{"compound": "SrZrSO6", "space_group": "P312", "system": "+1.2% shear strain between [11-20] and [0001]", "method": "r²SCAN", "static k value": 17}
{"compound": "silicon dioxide", "space_group": "C222₁", "system": "ε_[001] = +4.5%, uniaxial", "method": "GGA-PBEsol", "static k value": 4, "experiment": "unstrained SiO2 (amorphous, silica glass): static permittivity = 3.8 (298 K)"}